First-principles data

1. orthorhombic Co4IrRu (Amm2, No. 38), (010) surface plane, film thickness 5.2 Å: PBEsol mean NN distance 2.381 Å, slab thickness d between the centres of the outermost atoms 3.844 Å, closest atom–atom distance 2.326 Å
2. triclinic Al10Au2Mn (P1, No. 1), near pair: LDA density of states within about 0.4 eV of the Fermi energy 0.494 states/eV per atom, DOS spin polarization near E_F -9.71 %, net magnetic moment of the simulation cell (spin only) 0.817 μ_B, highest spin moment of any atom 0.794 μ_B
3. Zr3ScCo8Al4 (Pm-3m): PBEsol density of states within about 0.4 eV of the Fermi energy 0.631 states/eV per atom, DOS spin polarization near E_F 14.37 %, Hill shear modulus 66.26 GPa, aggregate Young's modulus Y (VRH) 174.8 GPa, single-crystal elastic constant C11 226.2 GPa, single-crystal elastic constant C12 128.6 GPa
4. Au5Ag6Cu (Immm), (001) surface, 18.1 Å film: HSE06 calculated band gap E_g 0.00 eV
5. monoclinic S4V3 (C2/m, No. 12), (110) surface plane, film thickness 12.2 Å: PBEsol (remark: not the ground state) mean NN distance 2.275 Å, slab thickness d between the centres of the outermost atoms 11.59 Å, closest atom–atom distance 2.205 Å
6. monoclinic RbSc5Se4Te4 (Cm, No. 8): r2SCAN calculated band gap E_g 0.85 eV
7. MgTi2Ir2 (P4/mbm): BEEF-vdW (remark: doubtful: it includes the strain energy of another functional's geometry) E_form -0.65 eV/atom
8. monoclinic La6S2SbTe3 (C2/m, No. 12), (010) surface plane, film thickness 6.5 Å: HSE06 calculated band gap E_g 0.00 eV
9. orthorhombic PdV4 (Fmmm, No. 69): r²SCAN+D3(BJ)-ATM density of states within about 0.2 eV of the Fermi energy 1.166 states/eV per atom
10. infinite-layer LaNiO2: r²SCAN+rVV10 density of states within about 0.4 eV of the Fermi energy 0.541 states/eV per atom, highest spin moment of any atom 0.940 μ_B
11. monoclinic BaLi2SSe2SiTe (Cm, No. 8): r2SCAN E_form -1.35 eV/atom
12. AuGaZr, (110) film, ~13 Å thick, outermost Ga replaced by Al: HSE06 calculated band gap E_g 0.00 eV
13. monoclinic Ca7CuO12Pt2 (C2, No. 5): HSE06 calculated energy separation between the highest filled and lowest empty states 3.167 eV, highest spin moment of any atom 0.710 μ_B
14. orthorhombic AgLa2Mg4Pt (Amm2, No. 38), (110) surface plane, film thickness 7.8 Å: vdW-DF2 WF 2.97 eV
15. La5Au (P4/mmm), Ca substituting for La (next to 12 La), 1 in 20: MS0 substitution energy 0.21 eV
16. Sc2Zn2Sn (P4/mbm): PET-MAD-S 1.6 (machine-learned potential) (remark: without LO-TO splitting) maximum zone-center phonon frequency (no LO-TO splitting) 243 cm^-1
17. rhombohedral NiO3Sn (R-3, No. 148), (10-11) surface plane, film thickness 8.6 Å: HSE06 calculated band gap E_g 2.60 eV
18. orthorhombic MgSSe2Zn2 (Imm2, No. 44), As at the Se position (AsSe) (next to 4 Zn), 1 in every 10 substituted: r²SCAN+D4 (remark: doubtful: it includes the strain energy of another functional's geometry) substitution energy 2.41 eV
19. MgZr6Bi2 (P31m): TM density of states within about 0.4 eV of the Fermi energy 0.808 states/eV per atom
20. rhombohedral Ni9W4 (R-3m, No. 166), (10-11) surface plane, film thickness 7.9 Å: HSE06 density of states within about 0.2 eV of the Fermi energy 0.695 states/eV per atom
21. tetragonal Al3SiSr (I4mm, No. 107): HSE06 density of states within about 0.4 eV of the Fermi energy 0.308 states/eV per atom
22. orthorhombic MgNiO4Pd (Imma, No. 74): r2SCAN length of lattice vector a 5.887 Å, lattice parameter b 6.024 Å, unit cell dimension c 8.559 Å
23. hexagonal CoCu2 (P-6m2, No. 187), (11-20) surface plane, film thickness 7.4 Å: r2SCAN mean NN distance 2.407 Å, slab thickness d between the centres of the outermost atoms 6.167 Å, closest atom–atom distance 2.320 Å
24. cubic Cl6NaRb2Y (Fm-3m, No. 225): PBEsol calculated band gap E_g 5.01 eV